First-principles data

* amorphous SiO2 between TiN(001) electrodes with 1.7 more O per nm², Si atom (bonded to 4 O at 1.58 to 1.69 Å; bonded to the added O; 2.8 Å into the amorphous SiO2 from the electrode's outer plane) at interstitial O (1.8 Å into the amorphous SiO2 from the electrode's outer plane) in a stack: PBEsol ΔSCF on r²SCAN geometries (remark: atoms' shifts narrowly missed their lab check; one small model of the interface; the oxide's binding energies are probably too high) Fermi-level-referenced Si 2p binding energy (calibrated with one measured line) 102.79 eV